Simulation summary

K2SrOsO6 (I4/m, no. 87) / r2SCAN / electrons per atom (filled shells, K 3p): 6.0 / band centre from the valence band top (filled shells, K 3p): -11.91 eV / electrons per atom (filled shells, Os 5d): 4.6 / band centre from the valence band top (filled shells, Os 5d): -5.42 eV / electrons per atom (filled shells, O 2p): 4.9 / band centre from the valence band top (filled shells, O 2p): -1.92 eV
Sr4SiAs4 (P42/nmc, no. 137) / r2SCAN+rVV10 / nearest neighbours (Si–As): 2.39 Å / nearest neighbours (Sr–Si): 3.15 Å
NiAsS (Pmn21) / r2SCAN / energy of formation: -0.38 eV per atom
La2NiSnN (P21/m, no. 11) / r2SCAN / interband ε2 (0.5 eV): 23 / interband ε2 (0.75 eV): 36 / interband ε2 (1 eV): 20 / interband ε2 (1.25 eV): 12 / interband ε2 (1.5 eV): 10 / interband ε2 (2 eV): 12